Calculated properties

* surface-hydroxylated (-111)-oriented monoclinic HfO2 carrying 2.3 terminally bound and 2.3 bridged OH per nm², reaction [C4H9S]* + HfCl4 → Cl* + [C4H9S]HfCl3* at a full inhibitor layer of butanethiol (bound by BuSH + OH* → C4H9S* + H2O; 3.8 per nm²), lateral cell area: 1.31 nm²: ωB97M-V//r²SCAN+rVV10 (remark: not checked against measurements; the top may be a constrained point on the way into the layer; the top of the way in, as none of the reaction's own was located) energy of the transition state with respect to the separated reactants -0.52 eV